{"compound": "the reaction Al(CH3)2BrCl* → Al(CH3)BrCl* + CH3* on Al/Sc-terminated Al3Sc(111)", "method": "RPBE//rev-vdW-DF2", "remark": "only an estimate, as no saddle converged", "activation energy (E_a) relative to the adsorbed reactant state [eV]": 0.69}